According to PBE, EuCdSTe (space group No. 160) has a density of 6.304 g/cm³, a mean distance to the nearest neighbour of 2.912 Å, a lattice constant a of 4.355 Å, a lattice constant c of 20.40 Å and a mean distance from the Eu site to its 6 nearest neighbours of 3.103 Å.